{"formula": "HfRhAs", "sg": "Pnma", "xc": "r²SCAN", "remark": "doubtful", "DOS within ~0.4 eV of EF [states/eV per atom]": 0.209}
{"formula": "(001)-oriented AgCuAu₂Sn₂ surface", "sg": "Immm", "case": "20.3 Å slab", "xc": "LDA (VWN)", "remark": "doubtful: it includes the strain energy of another functional's geometry", "γ_surf [J/m²]": 1.0}